Computed values

r2SCAN gives hexagonal Sc$_{10}$Ge$_3$Te$_3$ (P$\bar{6}$2m, No. 189) a mass density of 5.11 g/cm3, an E$_{hull}$ (compound itself excluded from the hull) of 56 meV per atom, an E$_{coh}$ of 4.59 eV/atom and an electronic density of states at the Fermi level N(E$_F$) of 0.53 per eV per atom.
r2SCAN+rVV10 predicts that CsYZnSe3 (Cmcm) has a mass density of 4.90 g/cm3, an E$_{hull}$ (compound itself excluded from the hull) of -27 meV per atom and an E$_{coh}$ of 4.15 eV/atom. Experiment gives it a density of 4.864 g/cm³ (orthorhombic, single crystal, 153 K, X-ray density).
r2SCAN predicts that Cu4Zn3Ga2 (R-3m) has a mass density of 7.99 g/cm3, an E$_{hull}$ (compound itself excluded from the hull) of 23 meV per atom, an E$_{coh}$ of 2.95 eV/atom and an electronic density of states at the Fermi level N(E$_F$) of 0.25 per eV per atom.
r2SCAN gives LiPr2(CN2)2F3 (C2/c) a mass density of 4.78 g/cm3 and an E$_{hull}$ (compound itself excluded from the hull) of -3 meV per atom.
r2SCAN gives VMoO3 (R3c) a mass density of 6.12 g/cm3, an E$_{hull}$ (compound itself excluded from the hull) of 52 meV per atom and an E$_{coh}$ of 5.99 eV/atom.
r2SCAN+rVV10 predicts that trigonal BaSrAu$_2$Bi$_2$ (P$\bar{3}$m1, No. 164) has a mass density of 9.36 g/cm3, an E$_{hull}$ (compound itself excluded from the hull) of -4 meV per atom, an E$_{coh}$ of 3.69 eV/atom and an electronic density of states at the Fermi level N(E$_F$) of 0.04 per eV per atom.
r2SCAN gives CsZr2(AsO4)3 (R-3c) a mass density of 4.09 g/cm3, an E$_{hull}$ (compound itself excluded from the hull) of -42 meV per atom and an E$_{coh}$ of 5.33 eV/atom.
r2SCAN+rVV10 predicts that tetragonal Er$_5$Tl$_3$ (I4/mcm, No. 140) has a mass density of 11.01 g/cm3, an E$_{hull}$ (compound itself excluded from the hull) of 27 meV per atom and an electronic density of states at the Fermi level N(E$_F$) of 0.44 per eV per atom.
r2SCAN predicts that monoclinic Ag$_8$Zn$_4$In (C2/m, No. 12) has a mass density of 9.51 g/cm3, an E$_{hull}$ (compound itself excluded from the hull) of 30 meV per atom, an E$_{coh}$ of 2.42 eV/atom and an electronic density of states at the Fermi level N(E$_F$) of 0.24 per eV per atom.
r2SCAN gives CaIn5O8 (R-3m) a mass density of 6.26 g/cm3, an E$_{hull}$ (compound itself excluded from the hull) of 73 meV per atom, an E$_{coh}$ of 4.57 eV/atom and an electronic density of states at the Fermi level N(E$_F$) of 0.08 per eV per atom.
r2SCAN predicts that tetragonal manganese distannide (MnSn$_2$) (I4/mcm, No. 140) has a mass density of 7.68 g/cm3, an E$_{hull}$ (compound itself excluded from the hull) of 49 meV per atom, an E$_{coh}$ of 3.23 eV/atom and an electronic density of states at the Fermi level N(E$_F$) of 0.36 per eV per atom.
PBEsol predicts that trigonal CoNiAs$_2$ (P$\bar{3}$m1, No. 164) has a mass density of 8.21 g/cm3, an E$_{hull}$ (compound itself excluded from the hull) of 41 meV per atom and an electronic density of states at the Fermi level N(E$_F$) of 0.63 per eV per atom.
r2SCAN predicts that monoclinic Cu$_2$GaAlO$_4$ (P2/m, No. 10) has a mass density of 5.75 g/cm3, an E$_{hull}$ (compound itself excluded from the hull) of 8 meV per atom and an E$_{coh}$ of 5.09 eV/atom.
r2SCAN predicts that Cu5S4 (P63/mmc) has a mass density of 4.93 g/cm3, an E$_{hull}$ (compound itself excluded from the hull) of 30 meV per atom, an E$_{coh}$ of 3.73 eV/atom and an electronic density of states at the Fermi level N(E$_F$) of 0.74 per eV per atom.
HSEsol predicts that monoclinic Rb$_8$Li$_8$Mg$_7$RuO$_{16}$ (Cm, No. 8) has a mass density of 3.84 g/cm3 and an E$_{hull}$ (compound itself excluded from the hull) of 80 meV per atom.
r2SCAN gives tetragonal Ag$_8$Cu$_8$Hg$_7$MnGe$_8$S$_{32}$ (I$\bar{4}$, No. 82) a mass density of 5.41 g/cm3, an E$_{hull}$ (compound itself excluded from the hull) of 8 meV per atom and an E$_{coh}$ of 3.27 eV/atom.
r2SCAN predicts that Ta24Mo24C24F (P2/m) (no spin) has a mass density of 12.11 g/cm3, an E$_{coh}$ of 7.36 eV/atom and an electronic density of states at the Fermi level N(E$_F$) of 0.383 per eV per atom.
r2SCAN gives rhombohedral Mg$_2$NiIrO$_6$ (R3, No. 146) a mass density of 6.50 g/cm3, an E$_{hull}$ (compound itself excluded from the hull) of 64 meV per atom and an E$_{coh}$ of 4.95 eV/atom.
r2SCAN predicts that CsCl-type CaCd has a mass density of 4.56 g/cm3, an E$_{hull}$ (compound itself excluded from the hull) of -41 meV per atom, an E$_{coh}$ of 1.96 eV/atom and an electronic density of states at the Fermi level N(E$_F$) of 0.59 per eV per atom.
PBEsol predicts that monoclinic Zr$_2$V$_2$C$_3$ (C2/m, No. 12) has a mass density of 6.26 g/cm3, an E$_{hull}$ (compound itself excluded from the hull) of -8 meV per atom and an electronic density of states at the Fermi level N(E$_F$) of 0.42 per eV per atom.
r2SCAN gives orthorhombic La$_3$BiO$_6$ (Ibca, No. 73) a mass density of 6.63 g/cm3, an E$_{hull}$ (compound itself excluded from the hull) of 56 meV per atom and an E$_{coh}$ of 6.17 eV/atom.
r2SCAN gives orthorhombic Ho$_2$Ni$_3$Si$_5$ (Ibam, No. 72) a mass density of 7.31 g/cm3, an E$_{hull}$ (compound itself excluded from the hull) of -17 meV per atom and an electronic density of states at the Fermi level N(E$_F$) of 0.24 per eV per atom.
r2SCAN gives monoclinic Sr$_3$In$_4$Al$_2$ (Cm, No. 8) a mass density of 5.08 g/cm3, an E$_{hull}$ (compound itself excluded from the hull) of 20 meV per atom, an E$_{coh}$ of 2.96 eV/atom and an electronic density of states at the Fermi level N(E$_F$) of 0.25 per eV per atom.
r2SCAN predicts that RbUO3 (Pm-3m) has a mass density of 7.59 g/cm3, an E$_{hull}$ (compound itself excluded from the hull) of -62 meV per atom and an E$_{coh}$ of 6.13 eV/atom.